| Crystal | Symmetry | System | Method | Result | experimental value |
|---|---|---|---|---|---|
| Ga$_{3}$Ni$_{4}$Ge$_{4}$ | #166 | - | r2SCAN | density 7.66 g/cm³; energy above competing phases 35 meV/atom; cohesive energy 4.12 eV/atom; states at Fermi level 0.31 per eV per atom | - |
| Ag$_{11}$As | #12 | ISPIN = 1 | r2SCAN | density 9.99 g/cm³; cohesive energy 2.83 eV/atom; states at Fermi level 0.252 per eV per atom | - |
| SnPdK$_{2}$Se$_{4}$ | #140 | - | r2SCAN | density 4.60 g/cm³; energy above competing phases -4 meV/atom; cohesive energy 3.29 eV/atom | - |
| rock-salt HfN | - | - | r2SCAN+rVV10 | density 13.89 g/cm³; energy above competing phases 38 meV/atom; cohesive energy 7.71 eV/atom; states at Fermi level 0.30 per eV per atom | density = 13.8 g/cm³ (NaCl type, X-ray density), cohesive energy = 8.03 eV per atom (NaCl type) |